Q: What does r2SCAN ΔSCF on r2SCAN+rVV10 geometries give for a Ru atom (bonded to 4 O) of intact adsorbed RuO4 on clean (110)-oriented InP surface (θ = 0.68 nm⁻²) (remark: not checked against measurements; partly dissociated, with a bond stretched by over 18%; at best metastable, as a reacted form is lower; less sure, as electrons probably drifted into a level that the hole pulls down; less sure for a transition metal in a compound)?
A: The core-level Ru 3d5/2 binding-energy shift (relative to Ru bonded to 4 O in gaseous RuO4) is -8.71 eV and the final-state (screening) part of the Ru 3d5/2 shift (relative to Ru bonded to 4 O in gaseous RuO4) is -3.44 eV.

Q: What does r2SCAN ΔSCF on r2SCAN+rVV10 geometries give for a Ru atom (in O4Ru; bonded to 4 O) of reacted RuO4 (inserted into a surface bond) on Ge(100)-(2×1), with one Cl on each dimer atom (coverage 0.78 per nm²) (remark: not checked against measurements; other products may be lower; less sure, as electrons probably drifted into a level that the hole pulls down; less sure for a transition metal in a compound)?
A: The core-level Ru 3d5/2 binding-energy shift (relative to Ru bonded to 4 O in gaseous RuO4) is -7.31 eV and the final-state (screening) part of the Ru 3d5/2 shift (relative to Ru bonded to 4 O in gaseous RuO4) is -3.12 eV.